DFT results

wurtzite AlN with Zn on 16.7% of the cation sites and Hf on 16.7% of the cation sites, (0001) film at +2% biaxial strain, one quasi-random Al32Zn8Hf8N48 cell, lowest unconstrained path found for polarization reversal in 48 formula units by r2SCAN+rVV10 (remark: not checked against measurements) → polarization reversal barrier 65.1 meV per formula unit
wurtzite GaN with Be on 4.17% of the cation sites and Ge on 4.17% of the cation sites, stress-free, one quasi-random Ga44Be2Ge2N48 cell, uniform polarization reversal through the layered hexagonal structure by LDA (remark: not checked against measurements) → polarization reversal barrier 475.4 meV per formula unit, relative energy of the reversed state (initial state = 0, dopants not redistributed) -0.7 meV per formula unit, Psp (half the switching charge along c) 137.9 μC/cm²
polar Pca2₁ phase of ZrO₂ with 6.25 cat.% Ca and 6.25 cat.% Mo, fully relaxed, one Zr₂₈Ca₂Mo₂O₆₄ SQS, uniform switching through the tetragonal P4_2/nmc structure by r2SCAN (remark: not checked against measurements; probably an upper bound) → polarization reversal barrier 14.3 meV per formula unit
wurtzite GaN with Mg on 37.5% of the cation sites and W on 12.5% of the cation sites, stress-free, one quasi-random Ga24Mg18W6N48 cell, lowest unconstrained path found for polarization reversal in 48 formula units by HSE06 on r2SCAN+rVV10 geometries (remark: not checked against measurements) → polarization reversal barrier 58.9 meV per formula unit
polar orthorhombic Hf₀.₅Zr₀.₅O₂ (space group 29) with cation-site Ba at 3.12% and compensating O vacancies on 1.56% of the O sublattice, (001) layer under equibiaxial strain of +1%, one Zr₁₆Hf₁₅BaO₆₃ special quasi-random cell, domain-wall-free switching with interchange of spacer and polar sublayers by r2SCAN (remark: not checked against measurements) → polarization reversal barrier 27.8 meV per formula unit, relative energy of the reversed state (initial state = 0, dopants not redistributed) 20.1 meV per formula unit, Psp (half the switching charge along c) 43.2 μC/cm²
wurtzite-type AlN with magnesium substituted on 16.7% and zirconium on 16.7% of the cation sites, (0001) film, in-plane biaxial strain -3%, a single quasi-random Al₃₂Mg₈Zr₈N₄₈ configuration, best (lowest) unconstrained path found for reversing P in 48 f.u. by r2SCAN (remark: not checked against measurements) → polarization reversal barrier 65.2 meV per formula unit
wurtzite AlN with Zn on 16.7% of the cation sites and Zr on 16.7% of the cation sites, (0001) film at -3% biaxial strain, one quasi-random Al32Zn8Zr8N48 cell, lowest unconstrained path found for polarization reversal in 48 formula units by r2SCAN (remark: not checked against measurements) → polarization reversal barrier 59.7 meV per formula unit
wurtzite AlN with Ca on 16.7% of the cation sites and Hf on 16.7% of the cation sites, (0001) film at 0% biaxial strain, one quasi-random Al32Ca8Hf8N48 cell, lowest unconstrained path found for polarization reversal in 48 formula units by r2SCAN+rVV10 (remark: not checked against measurements) → polarization reversal barrier 39.5 meV per formula unit
polar orthorhombic (Pca21) ZrO2 with uncompensated vacancies on 1.56% of the O sites, (001) film at +2% biaxial strain, Zr32O63 cell, uniform polarization reversal with the polar and spacer layers swapping roles by r2SCAN (remark: not checked against measurements) → polarization reversal barrier 22.2 meV per formula unit, relative energy of the reversed state (initial state = 0, dopants not redistributed) 9.3 meV per formula unit, Psp (half the switching charge along c) 43.0 μC/cm²
polar orthorhombic Hf₀.₅Zr₀.₅O₂ (space group 29) with cation-site Y at 12.5% and compensating O vacancies on 3.12% of the O sublattice, (111) film, in-plane biaxial strain 0%, a single quasi-random Hf₁₄Zr₁₄Y₄O₆₂ configuration, best (lowest) unconstrained path found for reversing P in 32 f.u. by r2SCAN (remark: not checked against measurements) → polarization reversal barrier 65.4 meV per formula unit
polar orthorhombic (Pca21) Hf0.5Zr0.5O2, (101) film at +1% biaxial strain, one quasi-random Hf16Zr16O64 cell, uniform polarization reversal with the polar and spacer layers swapping roles by LDA (remark: not checked against measurements; another path to the same state is lower) → polarization reversal barrier 114.7 meV per formula unit
polar orthorhombic HfO₂ (space group 29) with cation-site Gd at 12.5% and compensating O vacancies on 3.12% of the O sublattice, (001) film, in-plane biaxial strain -2%, a single quasi-random Hf₂₈Gd₄O₆₂ configuration, best (lowest) unconstrained path found for reversing P in 32 f.u. by HSE06 on r2SCAN+rVV10 geometries (remark: not checked against measurements; the saddle is unconfirmed) → polarization reversal barrier 40.1 meV per formula unit
wurtzite-type AlN with calcium substituted on 8.33% and hafnium on 8.33% of the cation sites, (0001) film with εxx = εyy = -1% in the film plane, one Al₄₀Ca₄Hf₄N₄₈ SQS supercell, all dipoles reversed together via the layered hexagonal structure by HSE06 on r2SCAN+rVV10 geometries (remark: not checked against measurements) → polarization reversal barrier 433.9 meV per formula unit
polar orthorhombic HfO₂ (space group 29) with cation-site Y at 12.5% and compensating O vacancies on 3.12% of the O sublattice, uniform cation-plane-crossing switching path through Pbcm (oxygen crosses), (001) film, ε_biax = 0%, one quasirandom Hf₂₈Y₄O₆₂ cell by HSE06 on r2SCAN+rVV10 geometries (remark: not checked against measurements) → polarization reversal barrier 204.4 meV per formula unit
O-deficient orthorhombic Pca2_1 ZrO₂ with uncompensated vacancies on 3.12% of the O sites, biaxially strained (0%) (111) film, Zr₃₂O₆₂ cell, single-domain polarization reversal passing through the tetragonal phase by r2SCAN (remark: not checked against measurements) → polarization reversal barrier 42.7 meV per formula unit, relative energy of the reversed state (initial state = 0, dopants not redistributed) 0.1 meV per formula unit, Psp (half the switching charge along c) 53.7 μC/cm²
polar Pca2₁ phase of Hf₀.₅Zr₀.₅O₂ with 6.25 cat.% Mg and 6.25 cat.% W, 0 GPa, one Hf₁₄Zr₁₄Mg₂W₂O₆₄ quasirandom supercell, spatially uniform +P to −P switching, cross-plane oxygen motion through Pbcm by LDA (remark: not checked against measurements) → polarization reversal barrier 134.2 meV per formula unit, relative energy of the reversed state (initial state = 0, dopants not redistributed) 1.9 meV per formula unit, Psp (half the switching charge along c) 68.1 μC/cm²